First-principles data

According to DFT-r2SCAN, CuNi₂Y [R3̄m] has a small-sphere absorption in water over the 400–700 nm range of 18 μm²/μm³ and a small-sphere absorption in water over the 700–1350 nm range of 4.9 μm²/μm³.

According to DFT-r2SCAN, Hf₃N₂ [R3m] has a small-sphere absorption in water over the 400–700 nm range of 22 μm²/μm³ and a small-sphere absorption in water over the 700–1350 nm range of 6.5 μm²/μm³.

According to DFT-r2SCAN, CaIr₂LaZn [Imm2] has a small-sphere absorption in water over the 400–700 nm range of 14 μm²/μm³ and a small-sphere absorption in water over the 700–1350 nm range of 5.0 μm²/μm³.

According to DFT-r2SCAN, La2Pt8Si [Amm2] has a small-sphere absorption in water over the 400–700 nm range of 15 μm²/μm³ and a small-sphere absorption in water over the 700–1350 nm range of 3.9 μm²/μm³.

At the DFT-r2SCAN level, AgPd₂RhSc₄ [R3̄m] shows a small-sphere absorption in water over the 400–700 nm range of 29 μm²/μm³ and a small-sphere absorption in water over the 700–1350 nm range of 6.4 μm²/μm³.

At the DFT-r2SCAN level, Sr2Pd6SnP [R-3m] shows a small-sphere absorption in water over the 400–700 nm range of 22 μm²/μm³ and a small-sphere absorption in water over the 700–1350 nm range of 7.9 μm²/μm³.

At the DFT-r2SCAN level, AlIn₂La [P4/mmm] shows a small-sphere absorption in water over the 400–700 nm range of 14 μm²/μm³ and a small-sphere absorption in water over the 700–1350 nm range of 3.3 μm²/μm³.

According to DFT-r2SCAN, Al₃BaCu₂ [P6/mmm] has a small-sphere absorption in water over the 400–700 nm range of 17 μm²/μm³ and a small-sphere absorption in water over the 700–1350 nm range of 4.0 μm²/μm³.

At the DFT-r2SCAN level, Mg₃Sr [R3̄m] shows a small-sphere absorption in water over the 400–700 nm range of 23 μm²/μm³ and a small-sphere absorption in water over the 700–1350 nm range of 3.9 μm²/μm³.

According to DFT-r2SCAN, Ba2Pt2Al [C2/c] has a small-sphere absorption in water over the 400–700 nm range of 25 μm²/μm³ and a small-sphere absorption in water over the 700–1350 nm range of 5.3 μm²/μm³.

According to DFT-r2SCAN, NiSn₂ [Fm3̄m] has a small-sphere absorption in water over the 400–700 nm range of 13 μm²/μm³ and a small-sphere absorption in water over the 700–1350 nm range of 5.0 μm²/μm³.

According to DFT-r2SCAN, AuSc₂Si [Amm2] has a small-sphere absorption in water over the 400–700 nm range of 19 μm²/μm³ and a small-sphere absorption in water over the 700–1350 nm range of 5.3 μm²/μm³.

At the DFT-r2SCAN level, Ca3Mg2In [Cmmm] shows a small-sphere absorption in water over the 400–700 nm range of 28 μm²/μm³ and a small-sphere absorption in water over the 700–1350 nm range of 9.0 μm²/μm³.

According to DFT-r2SCAN, AuGeSr₂ [P4/mmm] has a small-sphere absorption in water over the 400–700 nm range of 33 μm²/μm³ and a small-sphere absorption in water over the 700–1350 nm range of 5.2 μm²/μm³.

At the DFT-r2SCAN level, Ca₂IrZn₆ [P3̄m1] shows a small-sphere absorption in water over the 400–700 nm range of 17 μm²/μm³ and a small-sphere absorption in water over the 700–1350 nm range of 4.2 μm²/μm³.

At the DFT-r2SCAN level, B₂Ru₅VZr₂ [P4/mbm] shows a small-sphere absorption in water over the 400–700 nm range of 7.2 μm²/μm³ and a small-sphere absorption in water over the 700–1350 nm range of 2.0 μm²/μm³.